First-principles data

crystal  case  method  remark  effective coordination number in cation layer 1 (counted from the surface, mean of both faces)  effective coordination number in cation layer 2 (counted from the surface, mean of both faces)  effective coordination number in cation layer 3 (counted from the surface, mean of both faces)  effective coordination number in cation layer 4 (counted from the surface, mean of both faces)
a free-standing (201) film of 7 cation layers cut from antipolar orthorhombic (Pbca) HfO2  indexed on a 10.0 × 5.2 × 5.0 Å cell, bare  r2SCAN+rVV10  not checked against measurements  4.8  6.5  6.9  6.9
a free-standing (010) film of 8 cation layers cut from polar orthorhombic (Pca21) ZrO2  polar axis c, with 2 × (O replaced by 2 F) on each face per 27 Å² cell  r2SCAN+rVV10  not checked against measurements  6.6  6.4  6.6  6.7